Computed values

| crystal | space group | functional | calculated E_gap [eV] |
|---|---|---|---|
| CdAlSbTe | R3m | an optimally tuned hybrid with spin-orbit coupling | 1.72 |
| Y9In3N2 | P-3m1 | r2SCAN+rVV10 | 0.00 |